* interface of gallium arsenide with Hg$_{0.3125}$Zn$_{0.6875}$S, strained to GaAs (110): HSE06 with spin–orbit coupling hole barrier from the first layer into the second 1.110 eV, computed first layer's gap 1.304 eV, computed second layer's gap 1.910 eV
* Sr0.5Pb0.5Ti0.75Ge0.25O3/YInO3 on SrTiO3(001): a dielectric-dependent hybrid with spin–orbit coupling hole barrier from the first layer into the second 0.707 eV, computed first layer's gap 2.709 eV, computed second layer's gap 4.898 eV
* Hg0.125Cd0.3125Mg0.5625S0.75Te0.25/InP on InP(110): HSE06 with spin–orbit coupling hole barrier from the first layer into the second -0.485 eV, computed first layer's gap 1.962 eV, computed second layer's gap 1.384 eV
* In0.0625Al0.625Ga0.3125N/GaN on GaN(0001): HSE06 with spin–orbit coupling (remark: this method failed a lab check: barrier for holes) hole barrier from the first layer into the second -0.430 eV
* interface of KTa$_{0.25}$Nb$_{0.75}$O$_{3}$ with potassium tantalate, strained to KTa$_{0.75}$Nb$_{0.25}$O$_{3}$ (001): a dielectric-dependent hybrid with spin–orbit coupling hole barrier from the first layer into the second 0.158 eV, computed first layer's gap 3.021 eV, computed second layer's gap 3.772 eV
* GaAs0.5P0.5/Ge on Ge(110): HSE06 with spin–orbit coupling hole barrier from the first layer into the second -0.745 eV, computed first layer's gap 1.643 eV, computed second layer's gap 0.716 eV
* interface of barium stannate with BaHf$_{0.25}$Ti$_{0.75}$O$_{3}$, strained to BaSnO$_{3}$ (001): a dielectric-dependent hybrid with spin–orbit coupling hole barrier from the first layer into the second -0.665 eV, computed first layer's gap 3.031 eV, computed second layer's gap 3.290 eV
* interface of Ge$_{0.875}$Sn$_{0.125}$ with In$_{0.3125}$Al$_{0.6875}$P, strained to Ge (110): HSE06 with spin–orbit coupling hole barrier from the first layer into the second 1.674 eV, computed first layer's gap 0.266 eV, computed second layer's gap 2.173 eV
* interface of β-Ga$_{2}$O$_{3}$ with β-Al$_{0.75}$Ga$_{1.25}$O$_{3}$, strained to β-Al$_{0.75}$In$_{0.25}$GaO$_{3}$ (001): a dielectric-dependent hybrid with spin–orbit coupling (remark: this method failed a lab check: barrier for holes) hole barrier from the first layer into the second 0.040 eV
* interface of aluminum nitride with In$_{0.0625}$Al$_{0.0625}$Ga$_{0.875}$N, strained to Al$_{0.0625}$Ga$_{0.9375}$N (0001): HSE06 with spin–orbit coupling (remark: this method failed a lab check: barrier for holes) hole barrier from the first layer into the second -0.578 eV
* interface of Zn$_{0.4375}$Cd$_{0.5625}$Se with In$_{0.25}$Ga$_{0.75}$As$_{0.25}$P$_{0.25}$Sb$_{0.5}$, strained to InP (110): HSE06 with spin–orbit coupling hole barrier from the first layer into the second -1.238 eV, computed first layer's gap 1.684 eV, computed second layer's gap 0.823 eV
* InP/In0.875Ga0.125P0.75Sb0.25 on InAs(001): HSE06 with spin–orbit coupling hole barrier from the first layer into the second -0.342 eV, computed first layer's gap 1.008 eV
* interface of Al$_{0.5}$Ga$_{0.5}$N with Al$_{0.625}$Ga$_{0.375}$N, strained to AlN (0001): HSE06 with spin–orbit coupling (remark: this method failed a lab check: barrier for holes) hole barrier from the first layer into the second 0.155 eV
* Hg0.3125Cd0.125Mg0.5625S0.4375Se0.5625/GaAs0.375Sb0.625 on InP(110): HSE06 with spin–orbit coupling hole barrier from the first layer into the second -1.739 eV, computed first layer's gap 1.986 eV, computed second layer's gap 0.645 eV
* interface of β-Al$_{1.5}$In$_{0.5}$O$_{3}$ with β-Al$_{0.75}$Ga$_{1.25}$O$_{3}$, strained to β-Ga$_{2}$O$_{3}$ (010): a dielectric-dependent hybrid with spin–orbit coupling (remark: this method failed a lab check: barrier for holes) hole barrier from the first layer into the second -0.255 eV
* interface of germanium with GaP$_{0.5625}$Sb$_{0.4375}$, strained to Ge (110): HSE06 with spin–orbit coupling hole barrier from the first layer into the second 0.277 eV, computed first layer's gap 0.716 eV, computed second layer's gap 1.207 eV
* β-Al0.75Ga1.25O3/β-Al0.5Ga1.5O3 on β-Al0.5Ga1.5O3(001): a dielectric-dependent hybrid with spin–orbit coupling (remark: this method failed a lab check: barrier for holes) hole barrier from the first layer into the second -0.086 eV
* β-Al0.5In0.5GaO3/β-Al0.25Ga1.75O3 on β-Ga2O3(001): a dielectric-dependent hybrid with spin–orbit coupling (remark: this method failed a lab check: barrier for holes) hole barrier from the first layer into the second 0.195 eV
* interface of Ba$_{0.5}$Pb$_{0.5}$HfO$_{3}$ with lanthanum scandate, strained to Ba$_{0.5}$Pb$_{0.5}$HfO$_{3}$ (001): a dielectric-dependent hybrid with spin–orbit coupling hole barrier from the first layer into the second 0.311 eV, computed first layer's gap 4.485 eV, computed second layer's gap 6.013 eV
* interface of potassium tantalate with YGa$_{0.5}$In$_{0.5}$O$_{3}$, strained to YGa$_{0.5}$In$_{0.5}$O$_{3}$ (001): a dielectric-dependent hybrid with spin–orbit coupling hole barrier from the first layer into the second -0.010 eV, computed first layer's gap 3.853 eV, computed second layer's gap 5.534 eV
* Zn0.625Mg0.375S/GaAs0.5625P0.4375 on ZnS0.4375Se0.5625(110): HSE06 with spin–orbit coupling hole barrier from the first layer into the second -1.792 eV, computed first layer's gap 3.590 eV, computed second layer's gap 1.927 eV
* Si0.03125Ge0.96875/AlAs0.75Sb0.25 on Ge(110): HSE06 with spin–orbit coupling hole barrier from the first layer into the second 0.733 eV, computed first layer's gap 0.724 eV, computed second layer's gap 1.260 eV
* interface of zinc selenide with germanium, strained to ZnS$_{0.625}$Te$_{0.375}$ (110): HSE06 with spin–orbit coupling hole barrier from the first layer into the second -1.561 eV, computed first layer's gap 2.329 eV, computed second layer's gap 0.698 eV [observed: the interface of Ge with ZnSe: valence band offset 1.4 eV (Ge's edge is the higher, average of several measurements, amorphous and crystalline Ge, photoemission)]
* PbZrO3/Ba0.5Sr0.5Zr0.25Sn0.75O3 on Ba0.5Sr0.5Zr0.25Sn0.75O3(001): a dielectric-dependent hybrid with spin–orbit coupling hole barrier from the first layer into the second 1.344 eV, computed first layer's gap 3.583 eV, computed second layer's gap 5.026 eV